Calculated properties

r²SCAN gives YAgO₃ (Pbcm) an effective mass of electrons of 2.50 m_0.
r2SCAN+rVV10 gives MnGaSn₂S₅ (Cmc2₁) an absolute local spin moment on Mn including SOC of 3.72 μ_B.
r2SCAN+rVV10 predicts that BiThNSe₂ (P4/nmm) has an electron mass m* in the basal (ab) plane of 0.13 m_0 and a conduction-band effective mass along c of 5.4 m_0.
r²SCAN gives Co₅Rh (Cmmm) an average interband ε₂ between 800 and 2500 nm of 36.
r²SCAN gives CrMnFe₆ (R3̄m) an ε_1 at 633 nm of -0.25 and an imaginary permittivity ε″ at 633 nm of 32.
r²SCAN gives CeOs₂B₂ (Fddd) an interband ε_2 at 3 eV of 15 and an interband ε_2 at 5 eV of 9.1.
r²SCAN predicts that La8ZnSi2 (C2/m) has a nearest-neighbour bond length d(La–Zn) of 3.11 angstrom and a nearest-neighbour bond length d(La–Si) of 3.18 angstrom.
r2SCAN+rVV10 predicts that uranium oxytribromide (UOBr₃) (C2/m) has an electron m* (∥ b) of 3.1 m_0.
r²SCAN gives Y₆RhPd₂ (Immm) a Drude plasma energy ħΩ_p of 1.77 eV, an rms band velocity at the Fermi level of 2.04 ×10⁵ m/s, a ρ_0 × λ of 35.9 ×10⁻¹⁶ Ω m², a lowest free-carrier plasma energy of 1.55 eV, a maximum plasma frequency of 2.01 eV and a resistivity–mean free path product along the best axis of 33.4 ×10⁻¹⁶ Ω m².
r²SCAN predicts that Fe₃NiAs₄ (Pm) has a magnetization of 0.19 T and a spin polarisation at the Fermi level of 55 %.
r²SCAN predicts that tetragonal Pt₃Al (P4/mbm) (remark: metallic, and in good metals electrons carry most of the heat) has a bulk-to-shear modulus ratio of 2.90, a compressional wave velocity of 4.53 km s⁻¹, a transverse sound velocity of 2.20 km s⁻¹, an average sound velocity of 2.47 km s⁻¹, a Θ_D of 300 K and a minimum lattice thermal conductivity of 0.83 W m-1 K-1.
r²SCAN predicts that Ba2NdAlO5 (P21) has a bulk modulus under hydrostatic loading of 65.5 GPa.